First-principles data

* antipolar orthorhombic Pbca Hf0.5Zr0.5O2 with cation fractions of 3.12% gallium and 3.12% phosphorus, cell and ions relaxed to zero stress, single Hf15Zr15GaPO64 SQS cell: r²SCAN+rVV10 average effective coordination number of P 3.9, mean P bond length 1.559 angstrom, average effective coordination number of O 3.2, mean O bond length 2.093 angstrom
* Y/P co-substituted Pca2₁ Hf0.5Zr0.5O2 (Y on 3.12% of cation sites, P on 3.12% of cation sites), cell and ions relaxed to zero stress, single Hf15Zr15YPO64 SQS cell: r²SCAN+rVV10 average effective coordination number of P 4.0, mean P bond length 1.567 angstrom, average effective coordination number of O 3.2, mean O bond length 2.097 angstrom